amorphous InGaZnO4 of low density (4.75 g/cm³), In atom (bonded to 4 O; 2.60 Å from the defect) at interstitial H (charge +1; as a hydroxyl; nearest metals In at 2.5 Å, In at 2.6 Å, In at 2.7 Å, Zn at 2.9 Å and Ga at 3.2 Å) by HSE06 on r2SCAN geometries (remark: such values missed their lab check, which had only other elements; a learned potential made the glass) -> ¹¹⁵In quadrupolar coupling constant C_Q 349 MHz